DFT results

low-density a-InGaZnO4 model with ρ = 5.24 g·cm⁻³, O atom (bonded to 2 In and 1 Ga; 2.02 Å from the defect) at an O vacancy (charge +2; the missing O was bonded to 1 In, 1 Ga and 1 Zn; nearest metals In at 2.2 Å, Zn at 2.2 Å, Ga at 2.8 Å, Zn at 3.1 Å and In at 3.5 Å); r²SCAN (remark: not checked against measurements; a learned potential made the glass; includes a lasting rearrangement of the glass; without the cell's charged background, about 0.2 eV higher per unit of positive charge; with the core hole its sign may differ); initial-state O 1s core-level shift (CLS) from the mean O binding energy in the defect-free film 0.12 eV; initial-state O 1s core-level binding energy shift relative to the same atom in the defect-free structure 0.20 eV